| Crystal | Space group | Case | Functional | Remark | Fermi contact term of the ¹¹⁹Sn hyperfine interaction [MHz] | A_dip(¹¹⁹Sn) (A∥ = A_iso + 2A_dip) [MHz] |
|---|---|---|---|---|---|---|
| cassiterite (SnO2) | - | In_Sn–F_O complex, charge +1, spin 1/2, about Cs symmetry, nucleus: Sn with 6 O at 2.01 to 2.18 Å, 2.18 Å from the atom with the most spin | PBEsol on HSE06 geometries | the isotropic part lacks core polarization | 130 | 3.33 |
| α-quartz SiO2 | P3221 | Sn on Si's site next to interstitial Cu, charge 0, spin 1/2, about C1 symmetry, nucleus: Sn with 4 O at 1.96 to 2.11 Å, part of the defect and with the most spin | DD-PBE0 on HSE06 geometries | this charge is never the stable one; the isotropic part lacks core polarization | -15796 | -232 |